Calculated properties

Formula	Symmetry	Case	Functional	Remark	Density of states within about 0.4 eV of the Fermi energy [states/eV per atom]
trigonal intermetallic Sr3CaAl8	P3m1	lead dopant on an aluminum site (site 1 of 4), 1 out of 24	optB88-vdW	-	0.488
tetragonal intermetallic ZrIr2Pt	P4/mmm	-	r2SCAN+rVV10+SOC	-	0.490
orthorhombic CaMgZnGe2 (calcium magnesium zinc germanide)	F222	-	vdW-DF-C09	-	0.326
rhombohedral intermetallic PtPd3Cu3	R-3	-	DFT (r2SCAN)	-	0.866
Hf2RuAl3	R-3m	neutral Al-on-Hf antisite, 24-atom cell	DFT (r2SCAN)	-	0.660
hexagonal molybdenum mononitride	P6_3/mmc	-	PBEsol+SOC	-	0.433
trigonal WTa2Se4Te2	P3m1	-	hybrid DFT (HSE06)	doubtful: the cell's symmetry or starting geometry may have kept it from a lower structure	0.457
LaCu2Sb2Se2O4	I4/mmm	Au substituting for Cu, 1 in 8	SOGGA	-	0.264
tetragonal intermetallic NbPt6Ga	P4/mmm	neutral gallium monovacancy, 32 atoms/cell	DFT-PBEsol	-	0.488
famatinite Cu3SbS4	I-42m	tin dopant on a copper site (site 2 of 2), 1 out of 12	DFT (r2SCAN)	-	0.381
triclinic Pd13B2 (palladium boride)	P-1	cadmium dopant on a palladium site (site 6 of 7), 1 out of 26	DFT (r2SCAN)	-	0.728
trigonal W2Ta2SSe7	P3m1	antimony dopant on a selenium site (site 3 of 7), 1 out of 21	rVV10	-	0.527